Simulation summary

Q: What does PET-OMat-S (machine-learned potential) give for In3GaN4 (P3m1) (+0.5% biaxial strain in the (0001) plane)?
A: The total energy per atom referenced to zero strain is 0.576 meV atom⁻¹ and the mean in-plane normal stress in the tension-positive convention is 1.222 GPa.

Task: estimate the DFT (PBEsol) result for Ti2TaVC4 (C2/m) (ε_biax = -3% in the (001) plane) (remark: doubtful).
Answer: total energy per atom referenced to zero strain 41.09 meV atom⁻¹

Task: estimate the PET-OMAD-S (machine-learned potential) result for Ga5AlN5P (P3m1) (ε_biax = +4.5% in the (0001) plane).
Answer: total energy per atom referenced to zero strain 46.58 meV atom⁻¹ and mean in-plane normal stress in the tension-positive convention 12.34 GPa

Task: estimate the PET-OMat-S (machine-learned potential) result for KYS2 (R-3m) (ε_[11-20] = +1%, uniaxial).
Answer: total energy per atom referenced to zero strain 0.627 meV atom⁻¹ and applied uniaxial stress (σ > 0 for tension) 0.761 GPa

Q: What does DFT (PBE) give for TiSe2O6 (P21/c) (ε_biax = -3% in the (100) plane)?
A: The total energy per atom referenced to zero strain is 4.150 meV atom⁻¹ and the mean in-plane normal stress in the tension-positive convention is -1.644 GPa.

Q: What does DFT (r2SCAN) give for InGa2AlSb4 (R3m) (+3% biaxial strain in the (0001) plane, other dimensions held)?
A: The total energy per atom referenced to zero strain is 19.51 meV atom⁻¹ and the mean in-plane normal stress in the tension-positive convention is 3.223 GPa.

Q: What does MACE-MPA-0 (machine-learned potential) give for ordered Hf0.5Ti0.5N (P-6m2) (ε_biax = -3% in the (11-20) plane)?
A: The total energy per atom referenced to zero strain is 36.64 meV atom⁻¹ and the mean in-plane normal stress in the tension-positive convention is -19.18 GPa.

Task: estimate the PET-OMat-S+D3(BJ) (machine-learned potential) result for WS2 (P63/mmc) (ε_biax = +2% in the (0001) plane).
Answer: total energy per atom referenced to zero strain 11.61 meV atom⁻¹ and mean in-plane normal stress in the tension-positive convention 5.146 GPa

Task: estimate the LAK result for rock-salt AlAs (ε_biax = -3% in the (001) plane) (remark: doubtful).
Answer: total energy per atom referenced to zero strain 21.82 meV atom⁻¹

Task: estimate the DFT (PBE) result for In2Ga2PSbAs2 (C2) (ε_[010] = +1.5%, uniaxial).
Answer: total energy per atom referenced to zero strain 1.069 meV atom⁻¹ and applied uniaxial stress (σ > 0 for tension) 0.880 GPa

Q: What does PET-OMAD-S (machine-learned potential) give for Na2PtH4 (I4/mmm) (+3% (100) biaxial strain, out-of-plane dimension fixed)?
A: The total energy per atom referenced to zero strain is 3.965 meV atom⁻¹ and the mean in-plane normal stress in the tension-positive convention is 1.529 GPa.

Q: What does DFT (PBE) give for BaCaTi2O6 (P4/mmm) (+2% uniaxial strain along [001])?
A: The total energy per atom referenced to zero strain is 3.659 meV atom⁻¹ and the applied uniaxial stress (σ > 0 for tension) is 4.582 GPa.

Q: What does DFT (r2SCAN) give for HfWTi2Si4 (Pm) (ε_biax = +3% in the (010) plane) (remark: doubtful)?
A: The total energy per atom referenced to zero strain is 21.09 meV atom⁻¹.

Task: estimate the DFT (PBE) result for SiO2 (P6222) (ε_biax = +1.5% in the (10-10) plane).
Answer: total energy per atom referenced to zero strain 3.971 meV atom⁻¹ and mean in-plane normal stress in the tension-positive convention 3.032 GPa

Q: What does DFT (PBEsol) give for NaTa3O8 (Pmmn) (+2.4% uniaxial strain along [010], other dimensions held)?
A: The total energy per atom referenced to zero strain is 2.969 meV atom⁻¹ and the applied uniaxial stress (σ > 0 for tension) is 3.062 GPa.

Q: What does PET-MAD-S 1.6 (machine-learned potential) give for TaPbSe2 (P-6m2) (ε_[11-20] = -3%, uniaxial)?
A: The total energy per atom referenced to zero strain is 7.229 meV atom⁻¹ and the applied uniaxial stress (σ > 0 for tension) is -3.181 GPa.